t-HfO$_{2}$:Tm (P42/nmc) with 12.5% Tm on the cation sublattice and 3.12% charge-compensating V_O on the O sublattice (zero pressure, one Hf$_{28}$Tm$_{4}$O$_{62}$ SQS) was studied in r2SCAN+rVV10 (remark: this method missed its lab check; the tetragonal cell is distorted, and is tetragonal only on average), where its energy relative to the polar Pca21 phase equals -11.2 meV per formula unit.